{"formula": "C6H14N4O4Te2", "sg": "P-1", "xc": "SOGGA11", "remark": "doubtful", "electron effective mass [m_e]": 3.85}
{"formula": "Ge1 O6 Pb1 Te1", "sg": "#188", "case": "lattice fixed to that of BaGeTeO₆", "xc": "r2SCAN", "electron effective mass [m_e]": 0.38}
{"formula": "C₁₂H₁₂N₂Te₂", "sg": "#2", "case": "external pressure of 6 GPa", "xc": "HSE06+D3", "electron effective mass [m_e]": 0.70}
{"formula": "Ba3 O4 Sr1", "sg": "#38", "xc": "HSE06", "electron effective mass [m_e]": 0.46}
{"formula": "Al3 Ga5 S3 Se5", "sg": "#156", "case": "external pressure of 3 GPa", "xc": "rev-vdW-DF2", "electron effective mass [m_e]": 0.45}
{"formula": "Ca1 H6 Lu1 Na1", "sg": "#174", "case": "(112̄0) in-plane biaxial strain of -0.8%", "xc": "HSE06", "remark": "doubtful", "electron effective mass [m_e]": 1.01}
{"formula": "potassium peroxide", "sg": "#64", "case": "+1.5% strain applied along the [100] axis", "xc": "HSE06", "electron effective mass [m_e]": 1.11}
{"formula": "C₅H₆N₂S₅", "sg": "#2", "xc": "HSE12s", "electron effective mass [m_e]": 1.30}